Mg2Zr2Sc in I4/mmm, No. 139
functional: SevenNet-0 (machine-learned potential)
remark: doubtful: it relaxed to a cell whose proportions differ from the given one's by over 8%
stiffness matrix element C44: 19.53 GPa
Poisson's ratio from the Hill-averaged bulk and shear moduli: 0.424
vL (polycrystal): 4.526 km s⁻¹
shear sound speed (polycrystalline): 1.645 km s⁻¹
Debye temperature derived from elastic moduli: 195.3 K

ferroelectric LiTaO3
functional: SOGGA
computed VBM–CBM gap: 3.76 eV
experiment: band gap 4.7 eV